DFT results

Task: estimate the HSE06 result for RuNi6Cu in P4/mmm.
Answer: atomic volume 11.5 Å³ per atom

Q: What does SevenNet-l3i5 (machine-learned potential) give for tetragonal Zn-Ni-Mn-Ga compound Zn4NiMnGa2 in P4/mmm (remark: not the ground state)?
A: The atomic volume is 14.4 Å³ per atom.

Q: What does HSE06 give for orthorhombic Mn-Fe-Zn compound MnFeZn4 in Immm?
A: The total magnetic moment per atom is 1.08 μB per atom.

Q: What does WC give for Sc3Sn in Pm-3m?
A: The density of electronic states g(E) within roughly 0.2 eV on either side of the Fermi level is 2.053 states/eV per atom and the Fermi-surface average of v_F is 1.890 10⁵ m/s.

Task: estimate the HSE06+D3 result for In2Al2STe3 in P3m1 (-1% biaxial strain in the (0001) plane).
Answer: theoretical band gap E_g 1.38 eV

Task: estimate the PET-OMat-S (machine-learned potential) result for tetragonal Ni5PbAs (nickel lead arsenide) in P4/mmm.
Answer: elastic tensor component C44 54.74 GPa, ν_VRH 0.353, isotropic aggregate V_P 4.576 km/s, isotropic aggregate V_S 2.183 km/s and θ_D from elastic constants 306.3 K

Task: estimate the TASK result for B5PAs3Sb in R3m (-0.5% biaxial strain in the (0001) plane).
Answer: hole effective mass (harmonic mean over directions) 0.247 m_e

Q: What does HSE06 give for hexagonal ordered EuZnGe0.5Sn0.5 in P-6m2 (remark: doubtful: it relaxed to a cell whose proportions differ from the given one's by over 8%)?
A: The bulk modulus B is 43 GPa.